Simulation summary

Q: What does DFT (r2SCAN) give for Si on Al's site in RhAl (Pm-3m) (remark: not checked against measurements)?
A: The relative formation energy of Si (most stable site = 0) under extreme Rh-rich conditions, at which a native defect forms at no energy cost is 0.00 eV, the relative formation energy of Si (most stable site = 0) under extreme Al-rich conditions, at which a native defect forms at no energy cost is 0.00 eV and the formation energy relative to the most stable Si site, at the midpoint of the chemical potential range is 0.00 eV.

Task: estimate the DFT (LDA) result for polar orthorhombic ZrO₂ (space group Pca2_1) with compensating V_O on 1.56% of O sites and Al on 6.25% of cation sites, the dopants filling adjacent cation planes normal to the b axis in turn (Zr₃₀Al₂O₆₃ cell at its equilibrium lattice parameters) (remark: not checked against measurements).
Answer: a-axis lattice constant 5.201 Å, b 5.006 Å and c 5.033 Å

Q: What does ωB97M-V/C-PCM//B3LYP-D4 with no outer waters and a literature proton hydration energy give for the aqueous equilibrium [ZnCl3(H2O)]⁻ ⇌ [ZnCl3(OH)]²⁻ + H⁺ (remark: the same calculation in ωB97M-V/SMD missed its lab check)?
A: The negative base-10 logarithm of the acid dissociation constant at 25 °C is 10.8.

Q: What does DFT (PBEsol) give for Ca-substituted m-phase HfO₂ (P21/c) with a Ca cation fraction of 6.25% and a compensating O-vacancy fraction of 3.12% (epitaxially strained to the (001) plane of the polar phase at 0% biaxial strain, in its own lowest-energy orientation, single Hf₃₀Ca₂O₆₂ SQS) (remark: not checked against measurements)?
A: The pseudocubic short-axis length is 5.022 Å, the middle pseudocubic lattice parameter is 5.238 Å and the length of the longest pseudocubic cell edge is 5.290 Å.

Task: estimate the HISS result for a peroxide defect formed by hole self-trapping (charge state +2) in amorphous In-Ga-Zn-O (In:Ga:Zn = 3:1:1) (in a few-Å radius around an O site at the VB edge, original nearest neighbors Zn 1.88 Å, Zn 1.97 Å, In 2.09 Å) (remark: a learned potential made the glass; not checked against measurements, and a related check on crystals missed; a single hole may be bound too weakly; one site in one model).
Answer: correlation energy U -0.50 eV

Task: estimate the r2SCAN+rVV10 result for the reaction RuO4 → RuO3* + O* at a full inhibitor layer of butylamine (bound by BuNH2 → C4H10N* + ½ H2; 6.1 per nm²), less one molecule per cell, on clean (111) facet of Cu (1.48 nm² surface unit cell) (remark: not checked against measurements).
Answer: E(adsorbed products) − E(separated reactants) -3.08 eV

Q: What does LAK on r2SCAN geometries give for an O atom (bonded to 2 Ga and 1 Zn at 1.82 to 1.92 Å) in a-InGaZnO (In:Ga:Zn = 1:1:2) (pristine, quenched model 2) (remark: such values missed their lab check; a learned potential made the glass)?
A: The electric quadrupole coupling constant C_Q of the O-17 nucleus is 4.94 MHz.

Q: What does HSE06 ΔSCF on r2SCAN+rVV10 geometries give for a C atom (bonded to O and 2 C, and to Si of the surface) of intact adsorbed hexafluoroacetylacetone (enol) on clean Si(100)-p(2×2) surface with asymmetric dimers (at a coverage of 0.85/nm²) (remark: its lab check passed, but had no case like this)?
A: The C 1s core ionization energy (relative to the vacuum level of the surface with no adsorbate, calibrated using one experimental peak) is 291.57 eV.

Task: estimate the PBE0-D3(BJ)//ωB97X-D3(BJ) result for gaseous Rh(CO)(N2) (name: carbonyl(dinitrogen)rhodium) (remark: not checked against measurements).
Answer: vertical ionization potential 7.72 eV, adiabatic ionization energy 7.66 eV, vertical electron affinity (VEA) 1.31 eV, adiabatic electron affinity Eea 1.60 eV and VDE (anion) 1.82 eV

Q: What does r2SCAN on r2SCAN+rVV10 geometries give for the reaction Si-N + HF → Si-F + H-N of one molecule with one Si-N bond in vitreous Si₃N₄ (for cleavage of one 1.78 Å bond selected for a low transition-state energy, where the attacked Si has 4 N neighbors and the departing N has 3 Si neighbors, with angles of 116° and 125° to the bond at that N) (remark: barely checked against measurements; a learned potential made the glass; probably about 0.2 eV too low, to judge by coupled cluster on molecules; the attacked bond doesn't fully break)?
A: The energy of the transition state with respect to the separated reactants (free molecule and glass) is 0.39 eV.

Task: estimate the TASK on r2SCAN+rVV10 geometries result for hexagonal MoTe₂ (2H, P63/mmc) with 6.25% P occupancy of the Te site (1.6×10²¹ P atoms/cm³) (bulk layered material, ordered neutral dopants, lattice constants fixed at pristine r2SCAN+rVV10 values, SOC neglected) (remark: not checked against measurements; its carriers are neither clearly free nor bound; the valence band edge is ill-defined).
Answer: calculated mean energy of the in-gap impurity band above the valence band maximum 0.15 eV, calculated energy of the in-gap impurity band bottom with respect to the valence band edge -0.22 eV, calculated maximum energy of the in-gap impurity band (IB), referenced to Ev 0.65 eV, filling factor of the impurity band within the energy gap 50 %, P site-projected character of the impurity band (IB) within the bandgap 14 % and contribution of the atoms neighboring P to the in-gap impurity band 48 %

Task: estimate the r2SCAN with half a core hole result for an O atom (of a hydroxyl; neighbours In at 2.26 Å (which has 6 O), In at 2.28 Å (5 O), In at 2.33 Å (6 O); H at 0.980 Å; 0.98 Å from the defect) at interstitial H (charge +1; as a hydroxyl; nearest metals In at 2.7 Å, In at 2.7 Å, Ga at 2.8 Å, In at 2.8 Å and In at 2.9 Å) in In-Ga-O in the amorphous phase (In:Ga at. ratio 1:1) (remark: such values missed their lab check; a learned potential made the glass; includes a lasting rearrangement of the glass).
Answer: O K-edge absorption onset shift relative to the same atom without the defect 2.13 eV and shift of the intensity-weighted mean energy of the O K-edge absorption vs. the same atom with the defect absent 1.23 eV

Task: estimate the PBEsol ΔSCF on r2SCAN+rVV10 geometries result for a surface O atom (bonded to 2 Al, and to Ti of the adsorbate; 1.8 Å below the adsorbate-free surface's top heavy atom) beside intact adsorbed TiBr4 on OH-terminated amorphous Al₂O₃ (7.2 OH nm⁻²) (at a coverage of 0.90/nm²) (remark: its lab check passed, but had no case like this; one small patch, and a learned potential made the glass; the surface is metastable, as it has a lower form; partly dissociated, with a bond stretched by over 18%; a bond of the surface opens).
Answer: O 1s core ionization energy (relative to the vacuum level of the surface with no adsorbate, calibrated using one experimental peak) 535.56 eV and ΔEB(O 1s) relative to the substrate line -0.48 eV

Q: What does optB88-vdW//r2SCAN+rVV10 give for the reaction [C2H3O2]* + Ru(EtCp)(dmpd) → dmpd* + [C2H3O2]Ru(EtCp)* (Ru(EtCp)(dmpd) = (2,4-dimethylpentadienyl)(ethylcyclopentadienyl)ruthenium) at a full inhibitor layer of acetic acid (bound by AcOH + OH* → C2H3O2* + H2O; 3.4 per nm²) on amorphous SiO₂ surface with an OH density of 4.1 nm⁻² (1.45 nm² surface unit cell) (remark: not checked against measurements; a higher saddle may lie on the way; crowded by its periodic images; from a constrained structure, not a true saddle; one patch of a glass that a learned potential made; the slab has a lower form)?
A: The ETS − EIS, with the adsorbed state as initial state (IS) is 2.94 eV.

Task: estimate the ωB97M-V//ωB97X-D3(BJ) result for gaseous AlMeBr (name: bromo(methyl)aluminium) (remark: not checked against measurements).
Answer: vertical ionization potential 7.63 eV, vertical electron affinity (VEA) 1.26 eV, adiabatic electron affinity Eea 1.71 eV and VDE (anion) 2.06 eV

Q: What does r2SCAN+rVV10//rev-vdW-DF2 give for the surface reaction SiClF₂(ads) → SiF₂(ads) + Cl(ads) on C49-TiSi₂(021) with Si termination (lattice parameters a < c < b) (remark: the same calculation in rev-vdW-DF2 missed its lab check; no saddle was found on the path)?
A: The top of the proposed energy profile, referenced to the adsorbed reactant is 0.51 eV.

Task: estimate the r2SCAN-D4//ωB97X-D3(BJ) result for the gas-phase dissociative ionization e⁻ + GaMe2Ph → GaMePh + CH3⁺ + 2 e⁻ (remark: not checked against measurements).
Answer: thermochemical threshold Eth(0 K) 13.18 eV

Task: estimate the PBE0-D3(BJ)/SMD//B3LYP-D4 result for the aqueous cleavage of the Si-C bond of Si(OH)3-CH2CH2SiH3 (a cluster model of SiC or SiCO) by HF2⁻ (3 further explicit waters, etchant at 1 mol/L, direct path with no adduct) (remark: this method missed its lab check).
Answer: ΔG of the reactant complex vs. separated reactants (25 °C) 6.0 kJ/mol, Gibbs energy of the transition state relative to the separated reactants (Si-F forms, Si-C breaks and H transfer, 25 °C) 162.6 kJ/mol and product-complex free energy at 25 °C, referenced to the free reactants -90.9 kJ/mol

Task: estimate the ωB97X-D3(BJ) result for gaseous TeS⁻ (doublet, anion of: tellurium monosulfide).
Answer: Te–S interatomic distance 2.301 Å

Task: estimate the a collision-limit estimate on ωB97M(2)//PBE0-D3(BJ) result for the gas-phase reaction Li(OEt) → Li + OEt (remark: not checked against measurements).
Answer: upper limit of log10 k∞ (k∞ in s⁻¹) at 200 °C -24.1, upper limit of log10 k∞ (k∞ in s⁻¹) at 300 °C -16.9 and upper limit of log10 k∞ (k∞ in s⁻¹) at 400 °C -11.9

Task: estimate the transition-state theory on ωB97M-V//r2SCAN+rVV10 result for the reaction O-H* + Hf(OtBu)4 → O-Hf(OtBu)3* + tBuOH (Hf(OtBu)4 = tetrakis(tert-butoxo)hafnium) at a full inhibitor layer of (dimethylamino)trimethylsilane (bound by SiMe3(NMe2) + H* → SiC3H9* + C2H7N; 2.5 per nm²) on amorphous HfO2 with 6.7 OH per nm² (1.19 nm² cell, gas at 10 Pa) (remark: not checked against measurements; a surface atom is drawn up, over an unknown barrier; crowded by its periodic images; from a constrained structure, not a true saddle; one patch of a glass that a learned potential made; the top may be a constrained point on the way into the layer; with estimated vibrations).
Answer: base-10 logarithm of the per-site net rate in s⁻¹ at 150 °C, assuming no competing reactions -11.1, base-10 logarithm of the per-site net rate in s⁻¹ at 250 °C, assuming no competing reactions -10.6 and base-10 logarithm of the per-site net rate in s⁻¹ at 350 °C, assuming no competing reactions -10.2

Q: What does transition-state theory on r2SCAN+rVV10 (no better than guessing on published processes) give for the initial uptake of (cyclopentadienyl)tris(dimethylamido)hafnium after the inhibitor 3-hexyne (100 Pa; a full layer wherever it stays) on clean W(110) compared with amorphous SiO₂ with an OH density of 4.1 nm⁻² (precursor gas at 10 Pa) (remark: this method missed its lab check on sticking probabilities; first steps on ideal surfaces, not a film's selectivity; one patch of a glass that a learned potential made; the slab has a lower form; this approach missed its lab check on selectivity; uptake on W(110) may be too low)?
A: The orders of magnitude by which uptake on W(110) is faster than on SiO₂ at 150 °C is -31.6, the orders of magnitude by which uptake on W(110) is faster than on SiO₂ at 250 °C is -27.7 and the orders of magnitude by which uptake on W(110) is faster than on SiO₂ at 350 °C is -25.0.

Task: estimate the rev-vdW-DF2 result for CH2C(C)CH adsorbed on Al-terminated RuAl(100) precovered with 1.9 tmm per nm² (1.07 nm² cell, tmm: trimethylenemethane) (remark: this method missed its lab check on clean surfaces).
Answer: formation energy relative to CH₄(g) and H₂(g) 5.80 eV and adsorption energy penalty vs. the clean surface (positive = weaker binding) -0.03 eV

Task: estimate the ωB97X-D3(BJ) result for gaseous CClI2⁺ (singlet, cation of: chlorodiiodomethyl radical).
Answer: zero-point vibrational energy 0.181 eV